DFT results

Q: What does RPBE give for an unsaturated bond on a Si atom bonded to three O atoms, close to the interface of SiO2 on Si0.75Ge0.25(110) strained to match Si (4.3 Å into the amorphous SiO2 from interface 2, total charge 0, reaction: Si-H + HCl → Si-Cl + H2) (remark: one path at one site in one model; not checked against measurements)?
A: The energy of the transition state relative to the neutral passivated site alone and HCl in the gas is 2.87 eV, the energy of the final state relative to the neutral passivated site alone and HCl in the gas is 0.38 eV and the reaction energy from separated reactants to separated products is 0.00 eV.